Calculated properties

- Ba3OSe2 in P-3m1, #164: r2SCAN0 calculated minimum direct energy gap 3.865 eV